Simulation summary

crystal; symmetry; functional; calculated energy gap [eV]; measured
As2 S3; R3c; HSE; 2.19; As2 S3 (amorphous): optical gap 2.35 eV
Mg1 Pb4 Se5; C2/m; HSE; 0.99; -